r²SCAN predicts that Y4Ga3Sn (space group Pmm2, No. 25) has an elastic constant C44 of 42.1 GPa, an elastic constant C55 of 41.9 GPa and an elastic constant C66 of 75.8 GPa.